BaSrRu<sub>2</sub>O<sub>6</sub> (P4/mmm, tetragonal)
functional: RPBE
density of states within about 0.2 eV of the Fermi level: 0.486 states/eV per atom
spin polarisation near the Fermi level: -0.22 %
largest spin moment on one atom: 1.209 μB

NaSb (P4/mmm, tetragonal), +2% biaxial strain parallel to (001)
functional: r²SCAN
density of states within about 0.2 eV of the Fermi level: 0.312 states/eV per atom
mean Fermi velocity: 11.80 10⁵ m/s